Calculated properties

| Formula | Symmetry | System | Functional | Remark | Result |
|---|---|---|---|---|---|
| CH$_{4}$N$_{2}$Se | P$\bar{4}$2$_{1}$m | - | r2SCAN+D4 | doubtful: the result may have an error that comes from the set-up or the analysis | m$_{e}$* 1.85 m_e |
| Ca$_{2}$IrO$_{4}$ | Cmce | at 8 GPa | r2SCAN | doubtful: two programs disagree under PBEsol | reflectance R at λ = 589 nm 14.12 %; index of refraction at 589 nm 2.204 |
| PtTlPO6 | P312, No. 149 | - | TM | - | formation energy -1.20 eV per atom |
| Ti$_{3}$Pt | Pm$\bar{3}$m | - | rMS-RPBEl | - | density of electronic states g(E) within roughly 0.2 eV on either side of the Fermi level 1.447 states/eV per atom; average v$_{F}$ 2.158 10⁵ m/s |